* melt-quenched amorphous InGaZnO4 (quench rate 270 K/ps), O atom (neighbours Zn at 1.92 Å (which has 4 O), Zn at 2.08 Å (4 O), In at 2.16 Å (5 O), In at 2.28 Å (5 O); 3.24 Å from the defect) at an O vacancy (charge +2; the missing O was bonded to 1 In, 1 Ga and 1 Zn; nearest metals In at 2.6 Å, Zn at 2.7 Å, Zn at 2.8 Å, Ga at 2.9 Å and In at 3.1 Å): LAK with a full core hole on r2SCAN geometries (remark: such values missed their lab check; a learned potential made the glass; includes a lasting rearrangement of the glass) defect-induced shift of the same atom's O K-edge onset 0.32 eV, change in oxygen K-edge X-ray absorption centroid energy from that of the same atom without the defect -0.13 eV